{"compound": "(010)-oriented CuNi3Sn2Sb surface", "space_group": "Cm", "system": "film thickness 9.9 Å", "method": "BEEF-vdW", "DOS near E_F (about ±0.2 eV) [states/eV per atom]": 0.604}